First-principles data

1. SnSiO4 (space group Cmmm), +2% biaxial strain in the (001) plane: SevenNet-0 (machine-learned potential) energy relative to the unstrained cell 9.563 meV/atom, mean in-plane stress, positive in tension 7.259 GPa
2. trigonal Si3CGe2 (space group No. 156), +2.25% biaxial strain in the (0001) plane: SCAN energy relative to the unstrained cell 11.62 meV/atom, mean in-plane stress, positive in tension 4.724 GPa